First-principles data

Compound	Space group	Case	Method	Remark	min. optical phonon freq. at Γ (imag. as negative) [cm-1]
Mn4Fe2GeSi	P-4m2	at 8 GPa	r2SCAN	doubtful	148.0
wurtzite gallium arsenide	P63mc	-1.5% biaxial strain parallel to (11-20)	PET-OMAD-S+D3(BJ) (machine-learned potential)	-	43.43
ZrSi2C3	Imm2	-1.2% biaxial strain in the (100) plane	PBEsol	-	170.0
PtIrTi4	P4/mmm	-	HISS	-	91.14